We ran HSE06+D3(BJ) on C₂As₂F₁₂N₂Te₄ (space group P2₁/c) (external pressure of 4 GPa) (remark: without LO-TO splitting) and found that its highest phonon wavenumber at q = 0 (without LO–TO splitting) is 2463 cm^-1.

When W2Mn4GeSi (space group P4/mmm) is calculated with HSE06 hybrid DFT (remark: without LO-TO splitting), the highest phonon wavenumber at q = 0 (without LO–TO splitting) is 374 cm^-1.

When CaCoPdGe₂ (space group I4̄m2) is calculated with HSE06 hybrid DFT (remark: without LO-TO splitting), the highest phonon wavenumber at q = 0 (without LO–TO splitting) is 226 cm^-1.

When Cd₃Pb₂Se₄Te (space group R3m) is calculated with PET-OMAD-S+D3(BJ) (machine-learned potential) (remark: without LO-TO splitting), the highest phonon wavenumber at q = 0 (without LO–TO splitting) is 194 cm^-1.

When C₁₁H₁₅CuCl₂N₂O₂ (space group P1) (external pressure of 1 GPa) is calculated with r2SCAN+D3(BJ) (remark: without LO-TO splitting), the highest phonon wavenumber at q = 0 (without LO–TO splitting) is 3539 cm^-1.

We ran GGA-PBEsol on MgCdY6In4 (space group P4/mmm) (remark: without LO-TO splitting) and found that its highest phonon wavenumber at q = 0 (without LO–TO splitting) is 232 cm^-1.

When W₈Re (space group I4/mmm) is calculated with r2SCAN meta-GGA (remark: without LO-TO splitting), the highest phonon wavenumber at q = 0 (without LO–TO splitting) is 207 cm^-1.

When Ti₈NiZn₃ (space group P4/mmm) is calculated with PET-OMat-S (machine-learned potential) (remark: without LO-TO splitting), the highest phonon wavenumber at q = 0 (without LO–TO splitting) is 282 cm^-1.

When ordered Mg₀.₂Cd₀.₄Zn₀.₄O (space group P1) is calculated with SevenNet-0 (machine-learned potential) (remark: without LO-TO splitting), the highest phonon wavenumber at q = 0 (without LO–TO splitting) is 523 cm^-1.

When SnReS₄ (space group P3m1) is calculated with r2SCAN+rVV10 (remark: without LO-TO splitting), the highest phonon wavenumber at q = 0 (without LO–TO splitting) is 410 cm^-1.

We ran SevenNet-0 (machine-learned potential) on Ba₂Ca₂Sb₂Se (space group I4/mmm) (remark: without LO-TO splitting) and found that its highest phonon wavenumber at q = 0 (without LO–TO splitting) is 305 cm^-1.

When CsZnP (space group P6̄m2) is calculated with optB88-vdW (remark: without LO-TO splitting), the highest phonon wavenumber at q = 0 (without LO–TO splitting) is 312 cm^-1.

We ran PET-OMat-S (machine-learned potential) on Mo₂CoNiSi₂ (space group F4̄3m) (remark: without LO-TO splitting) and found that its highest phonon wavenumber at q = 0 (without LO–TO splitting) is 334 cm^-1.

We ran rev-vdW-DF2 on Zr2S3Se (space group Pm) (remark: without LO-TO splitting) and found that its highest phonon wavenumber at q = 0 (without LO–TO splitting) is 316 cm^-1.

When Nb₂NiAl₃ (space group R3̄m) is calculated with HSE06 hybrid DFT (remark: without LO-TO splitting), the highest phonon wavenumber at q = 0 (without LO–TO splitting) is 537 cm^-1.

We ran PET-OMat-S (machine-learned potential) on Ru₄LiGaGe₂ (space group P4/mmm) (remark: without LO-TO splitting) and found that its highest phonon wavenumber at q = 0 (without LO–TO splitting) is 438 cm^-1.